Task: estimate the optPBE-vdW result for Ti2In5 (space group P4/mbm).
Answer: density of states within about 0.4 eV of the Fermi level 0.720 states/eV per atom